1. Mo(110) at a terrace loading of 8.0 O/nm², etch step *MoO + *O → MoO2(g) (the Mo is an adatom, and takes O from the terrace), 1.12 nm² surface cell: r²SCAN+rVV10 (remark: not checked against measurements; the initial surface has a lower form) energy change of the surface reaction up to the adsorbed products, without desorption 0.17 eV, reaction energy with the product kept adsorbed in its lowest-energy geometry found -0.36 eV